Calculated properties

LaF₂I in R-3m, rhombohedral, neutral fluorine vacancy (6-fold site), simulation box of 32 atoms; rVV10; net spin moment of the cell: 1 μB; largest spin moment on one atom: 0.107 μB
Cd4Se3Te in Pm, neutral Te-on-Cd antisite (site 3 of 4), 32-atom cell; TASK; net spin moment of the cell: 2 μB; largest spin moment on one atom: 0.524 μB
hexagonal perovskite Ba₅Nb₄O₁₅, rhenium-on-niobium substitution (6-fold site), sublattice concentration 1/4; r²SCAN; net spin moment of the cell: 2 μB
tetragonal PbTiO₃ in P4mm, tetragonal, phosphorus-on-lead substitution, sublattice concentration 1/8; GGA-PBEsol (remark: doubtful); net spin moment of the cell: 0.109 μB; largest spin moment on one atom: 0.013 μB
2H-ScCuO₂, tungsten-on-scandium substitution, sublattice concentration 1/8; rSCAN; net spin moment of the cell: 3 μB; largest spin moment on one atom: 2.159 μB
Ruddlesden–Popper Sr₄Cr₃O₁₀, sulfur-on-oxygen substitution (site 4 of 4), 10% S-doped; HSE06 (remark: not the ground state); net spin moment of the cell: 6 μB; largest spin moment on one atom: 1.813 μB
Mg3MnO4 in Pmmm, F substituting for O (site 1 of 3), 1 in 16; B3LYP (remark: doubtful); net spin moment of the cell: 0.249 μB; largest spin moment on one atom: 4.477 μB
Pt₃NiO₈, neutral platinum vacancy in a sheet, simulation box of 36 atoms; AM05 (remark: doubtful); net spin moment of the cell: 1.974 μB